First-principles data

Task: estimate the r2SCAN+rVV10 result for the ligand transfer F* + GeCl4 → Cl* + GeFCl3, which hands Cl to a top Mg atom (originally bonded to 5 F) on MgF2(110) (1.58 nm² cell) (remark: the ligand ends on another atom).
Answer: Cl-Mg distance after reaction between the atoms meant to be bonded 3.77 angstrom

Q: What does DFT-r2SCAN give for an O atom (of a hydroxyl; neighbours Zn at 2.00 Å (which has 4 O), In at 2.26 Å (5 O), In at 2.34 Å (6 O); H at 0.980 Å; 0.98 Å from the defect) at interstitial H (charge -1; as a hydroxyl; nearest metals In at 2.4 Å, Zn at 2.4 Å, In at 2.5 Å, Ga at 2.6 Å and In at 3.1 Å) in amorphous phase of In-Ga-Zn-O with 3:2:1 cation stoichiometry (remark: such values missed their lab check; a learned potential made the glass; metals trap two of the electrons, and in HSE06 such forms are almost never as stable as charge +1)?
A: The ¹⁷O quadrupolar coupling constant C_Q is -4.83 MHz and the EFG asymmetry parameter η is 0.60.

Task: estimate the LAK on r2SCAN geometries result for a Zn atom (bonded to 4 O; to 5 O without the defect; 2.52 Å from the defect) at interstitial H (charge -1; as a hydroxyl; nearest metals Zn at 2.5 Å, Zn at 2.5 Å, In at 2.7 Å, Zn at 2.7 Å and Zn at 2.8 Å) in amorphous In-Ga-Zn oxide (In:Ga:Zn = 1:1:4) (remark: such values missed their lab check; a learned potential made the glass; metals trap two of the electrons, and in HSE06 such forms are almost never as stable as charge +1; includes a lasting rearrangement of the glass).
Answer: C_Q (e²qQ/h) of ⁶⁷Zn -15.3 MHz

Q: What does B3LYP-D4/C-PCM give for the second transition state in the aqueous oxidation of the Ge-Si bond of Ge(SiH3)2(OH)-SiH3 (a cluster model of SiGe) by H2O2 with HF (3 further explicit waters, etchant at 1 mol/L, its parts already together, multistep oxidation; at this point: Ge-Si breaks)?
A: The Ge-Si bond distance (bond to the leaving group) is 2.631 angstrom and the imaginary frequency magnitude is 199 cm^-1.

Task: estimate the PW6B95-D3(BJ)//ωB97X-D3(BJ) result for the prereactive complex in the gas-phase abstraction reaction of NiCl2 with GeH3 forming NiCl and GeH3Cl (doublet) (remark: not checked against measurements).
Answer: enthalpy relative to the separated reactants at 298 K -156.2 kJ mol⁻¹

Q: What does DFT-PBEsol give for the band of the Si-O stretch of O bonded to Hf and Si (mixed with the Hf-O stretch of O bonded to Hf and Si; one mode per cell) at the reacting site before the step O-Hf(OMe)3* + H2S → O-Hf(OMe)2(SH)* + MeOH (earlier: Hf(OMe)4 monomer binds at O-H and loses OMe as MeOH) on α-cristobalite SiO2(101) slab bearing 4.9 single silanols (≡Si-OH) per square nanometer of surface (1.6 nm² cell) (remark: such values missed their lab check in r2SCAN+rVV10)?
A: The ν̃_harm is 1024 cm^-1.

Task: estimate the r2SCAN+rVV10 on rescaled r2SCAN geometries result for H trapped at a vacancy of Ta in Ta5N6 (space group P63/mcm) (the lowest of the inequivalent Ta sites, H next to 1 N, including the vacancy's formation, H taken from H2 gas, removed Ta referred to the pure element) (remark: not checked against measurements; the real crystal is probably full of vacancies, unlike this ideal one; a site further from the vacancy may bind it more).
Answer: solution energy without ZPE correction 0.48 eV and ΔE_sol (with r2SCAN ZPE correction) 0.63 eV

Q: What does HSE06 on r2SCAN geometries give for an O atom (bonded to 4 In; to 3 In without the defect; 3.67 Å from the defect) at an O vacancy holding one H (charge -1; as H on metal; the missing O was bonded to 2 In and 2 Zn; nearest metals Zn at 2.1 Å, Zn at 2.2 Å, In at 2.5 Å, In at 2.5 Å and In at 3.2 Å) in amorphous In-Zn oxide (In:Zn = 2:1) (remark: such values missed their lab check; a learned potential made the glass; the structure isn't a minimum in HSE06; it may ionize in a larger cell; metals trap two of the electrons, and in HSE06 such forms are almost never as stable as charge +1; includes a lasting rearrangement of the glass)?
A: The ¹⁷O quadrupolar coupling constant C_Q is 2.99 MHz.

Q: What does DFT-r2SCAN give for interstitial C paired with interstitial F in Al2Cu (space group No. 140) (θ phase structure, 96-site supercell, 3.85 Å apart, sharing 1 host neighbour, C beside 5 Al, F beside 2 Al) (remark: leaves out electrons at density maxima between the atoms)?
A: The q_Bader(C) is -2.91 e and the q_Bader(F) is -1.02 e.

Q: What does rev-vdW-DF2 give for dissociation of surface-bound cyclo[C(CHCH2)CCCHCH] into cyclo[C(CHCH)CCCHCH]* and H* on NiAl(100) terminated by Al?
A: The length of the breaking C-H bond in the transition state is 1.58 angstrom, the modulus of the imaginary harmonic frequency of the transition structure on a rigid slab is 896 cm^-1, the q_ads(TS), net Bader charge is -3.36 e and the ZPE correction to Ea,fwd is -0.14 eV.

Q: What does DFT-r2SCAN give for a Ga atom (bonded to 4 O; 3.74 Å from the defect) at interstitial H (charge -1; as H on metal; nearest metals Zn at 1.7 Å, Zn at 1.7 Å, In at 3.2 Å, In at 3.2 Å and Zn at 3.5 Å) in amorphous phase of In-Ga-Zn-O with 2:1:2 cation stoichiometry (remark: not checked against measurements; a learned potential made the glass; usually not the lowest form at this charge; without the cell's charged background, about 0.2 eV higher per unit of positive charge; with the core hole its sign may differ)?
A: The Ga 1s binding energy shift in the initial-state approximation, relative to the Ga mean in the pristine film is 0.17 eV and the initial-state Ga 1s core-level shift (CLS) from the same atom's binding energy in the pristine structure is 0.04 eV.

Q: What does DFT-r2SCAN give for Be on Si's site next to P on C's site in 4H-SiC (space group P63mc) (4H polytype, charge -1, on the Si site with 4 C at 1.89 to 1.90 Å and the C site with 4 Si at 1.89 Å)?
A: The ⟨q_Bader⟩ over 3 C atoms at 2.3 Å from the defect centre is -2.75 e, the ⟨q_Bader⟩ over 3 Si atoms at 2.7 Å from the defect centre is 2.66 e, the ⟨q_Bader⟩ over 4 Si atoms at 3.1 Å from the defect centre is 2.74 e, the ⟨q_Bader⟩ over 2 Si atoms at 3.5 Å from the defect centre is 2.74 e and the ⟨q_Bader⟩ over 2 Si atoms at 3.7 Å from the defect centre is 2.73 e.